| compound | space group | system | functional | remark | result |
|---|---|---|---|---|---|
| K2BaSi4 | Ima2 | - | PET-OMat-S (machine-learned potential) | without LO-TO splitting | highest Γ-point phonon frequency 491 cm^-1 |
| iron vanadium tantalum oxide (FeV₄TaO₁₂) | Cmmm | - | PET-OMat-S (machine-learned potential) | not the ground state | bulk elastic modulus 217 GPa |
| Janus SnSSe | P3m1 | - | LDA | - | volume 23.0 Å³/atom |
| double perovskite Cs2AgSbCl6 | Fm-3m | -3% uniaxial strain along [001] | PW91 | - | calculated energy band gap 1.19 eV |